## first intermediate in the aqueous cleavage of the Si-O bond of SiF3-OGa(OH)2(H2O) (a cluster model of a silicate of Ga) by water, 3 further explicit waters, in pure water, associative path; at this point: adduct
ωB97M-V/SMD//B3LYP-D4 results
Si-O Wiberg bond order (bond to the leaving group): 0.77
intrinsic atomic orbital charge on the central Si: 1.98 e
intrinsic atomic orbital charge on the leaving O: -1.03 e

## TS1 for Si-O hydrolysis of Si(OH)F2-OSiH3 (SiO2 cluster model) in water, 4 further explicit waters, in pure water, associative path; at this point: Si-O forms
ωB97M-V/SMD//B3LYP-D4 results
Si-O Wiberg bond order (bond to the leaving group): 0.72
intrinsic atomic orbital charge on the central Si: 2.00 e
intrinsic atomic orbital charge on the leaving O: -1.02 e
Si-O Wiberg bond order (forming bond): 0.25

## the fifth transition state in the aqueous cleavage of the Si-O bond of Si(NH2)3-OSiH3 (a cluster model of silicon oxynitride) by HF with HCl, 3 further explicit waters, etchant at 1 mol/L, its parts already together, associative path; at this point: Si-O breaks
ωB97M-V/SMD//B3LYP-D4 results
Si-O Wiberg bond order (bond to the leaving group): 0.18
intrinsic atomic orbital charge on the central Si: 1.82 e
intrinsic atomic orbital charge on the leaving O: -0.88 e

## first transition state in the aqueous cleavage of the Si-O bond of Si(CH3)2(OH)-OSiH3 (a cluster model of a low-k organosilicate) by HF with HCl, 3 further explicit waters, etchant at 1 mol/L, its parts already together, associative path; at this point: Si-F forms and H transfer
ωB97M-V/SMD//B3LYP-D4 results
Si-O Wiberg bond order (bond to the leaving group): 0.73
intrinsic atomic orbital charge on the central Si: 1.67 e
intrinsic atomic orbital charge on the leaving O: -1.00 e
Si-F Wiberg bond order (forming bond): 0.21